DFT results

| formula | symmetry | system | functional | remark | result |
|---|---|---|---|---|---|
| tetragonal TiPdHg₂ intermetallic | P4/mmm | - | r2SCAN meta-GGA | not the ground state; doubtful | average Fermi velocity 3.964 10⁵ m/s |
| tetragonal CdZr₂Mo intermetallic | P4/mmm | - | revTPSS | doubtful | average Fermi velocity 3.601 10⁵ m/s |
| B11 TiAg | - | - | r2SCAN meta-GGA | doubtful | average Fermi velocity 2.748 10⁵ m/s |
| LaP | Pm-3m | - | N12 | doubtful | average Fermi velocity 3.232 10⁵ m/s |
| L10 AuCu | - | -0.8% uniaxial deformation along [110] | DFT (PBEsol) | doubtful | average Fermi velocity 9.401 10⁵ m/s |
| tetragonal NiZn₃ intermetallic | I4/mmm | keeping the NiAu₃ lattice | revTPSS | - | average Fermi velocity 7.542 10⁵ m/s; largest local magnetic moment (spin contribution) 0.000 μ_B |
| Mo2GaC | P-6m2 | - | r2SCAN meta-GGA | - | average Fermi velocity 3.761 10⁵ m/s |
| InBi | P4/mmm | at 1 GPa | BLYP | doubtful | average Fermi velocity 8.324 10⁵ m/s |
| cubic Cr₃Ir intermetallic | Pm3̄m | - | r2SCAN meta-GGA | - | average Fermi velocity 4.153 10⁵ m/s; G_Hill 113.1 GPa; Young's modulus (Voigt–Reuss–Hill average) 301.7 GPa; elastic modulus C11 393.4 GPa; elastic modulus C12 257.1 GPa; elastic modulus C44 158.8 GPa |
| rhombohedral barium strontium rhodium germanide BaSrRhGe | R3m | biaxially strained by -2% in the (0001) plane | SG4 | doubtful | average Fermi velocity 2.169 10⁵ m/s |
| cubic Sn₃Ga intermetallic | Pm3̄m | - | vdW-DF3-opt1 | doubtful | average Fermi velocity 8.778 10⁵ m/s |
| cubic TaMo intermetallic | Fd3̄m | keeping the WMo lattice | r2SCAN meta-GGA | doubtful | average Fermi velocity 7.397 10⁵ m/s |